Computed values

cubic strontium titanate, Ga_Sr center | r²SCAN with HSE06 band edges (remark: this method missed its lab check on levels) | zero-phonon transition energy for hole capture by the q = -1 defect: 2.60 eV | structural relaxation energy after a defect of charge -1 captures a hole: 1.75 eV | mean energy of the phonons coupled to hole capture by a centre of charge -1: 25 meV | HR factor S, lower limit (h⁺ capture, charge state -1): 70.5 | classical energy barrier for hole capture by multiphonon emission at charge -1: 0.10 eV | luminescence band width at 300 K for capture of a hole by the defect with charge -1: 0.74 eV